r2SCAN-L predicts that Co1 Pt2 Sc3 in P4/mmm (at 8 GPa) (remark: doubtful) has a highest spin magnetic moment among all atomic sites of 1.089 μ_B. r2SCAN+rVV10 gives Nb1 Se4 Te2 V2 in P-6m2 a density of states within about 0.2 eV of the Fermi energy of 0.358 states/eV per atom, a spin polarisation near the Fermi level of 33.46 % and a highest spin magnetic moment among all atomic sites of 1.228 μ_B. DFT-LDA gives C4HAs5 in P21/c (remark: doubtful: it includes the strain energy of another functional's geometry) a formation energy of 0.5 eV/atom. SevenNet-0 (machine-learned potential) gives Ca4Au4AsPBi2 in P3m1 (remark: without LO-TO splitting) an ω_max(Γ) of 174 1/cm. HSE06+D3 predicts that C1 O2 in P42/mnm (at 0.5 GPa) has an electron effective mass of 0.71 m_e. hybrid DFT (HSE06) gives Mg3 Sn1 Y4 in R-3m (remark: doubtful: it includes the strain energy of another functional's geometry) a formation energy of -0.4 eV/atom. DFT (r2SCAN) predicts that Pt1 Rh1 Sc1 Sn1 in I-4m2 ((110) in-plane biaxial strain of +4.5%) has an out-of-plane strain normal to (110) of -2.260 %. DFT (PBEsol) predicts that Mn4Ni5 in I4/mmm (-1.5% biaxial strain in the (001) plane) (remark: not the ground state) has a theoretical band gap of 0.0 eV.